First-principles data

Crystal & Space group & Theory & Energy separation between the spin-up and spin-down valence band maxima [eV] & E_CBM(opposite spin) − E_CBM [eV] \\
\hline
CsUCl4 & C2/c & r2SCAN+U & 2.26 & 1.08 \\
Fe₅Li₄Sb₃O₁₆ & Cm & r2SCAN+U & 0.12 & 0.30 \\
NpCaNa₂O₄ & P2/m & r2SCAN+U & 1.72 & 0.37 \\
Cr₂PdBaO₈ & P3̄ & r²SCAN & 0.85 & 0.45 \\
C₅H₁₈N₂O₂₁Se₆V₃ & P1 & r2SCAN+U+rVV10 & 1.57 & 0.64 \\
CdEuB₅O₁₀ & P2₁/c & r²SCAN & 0.04 & 3.97 \\
AmFeTeO₆ & P3̄1c & r2SCAN+U & 1.37 & 1.60 \\
PaSc₂Cs₂S₆ & C2/m & r2SCAN+rVV10 & 2.23 & 0.08 \\
U₃Cs₂S₈ & C2/m & r2SCAN+rVV10 & 0.75 & 0.32 \\
PaGdRa₂O₆ & Fm3̄m & r²SCAN & 0.33 & 0.00 \\
CrYBr₆ & C2 & r2SCAN+U+rVV10 & 0.08 & 1.41 \\
Tl2AcPu3O12 & C2/m & r2SCAN+U & 0.00 & 0.12 \\
RhCaBa₃O₆ & R3̄c & r²SCAN & 0.16 & 2.22 \\
Ta₃VP₆O₂₄ & P1 & r2SCAN+U & 1.97 & 0.53 \\
GdLiRb₂Br₆ & Fm3̄m & r2SCAN+rVV10 & 0.00 & 0.90 \\
Y₃CeK₄S₈ & R3̄m & r2SCAN+rVV10 & 2.03 & 0.04 \\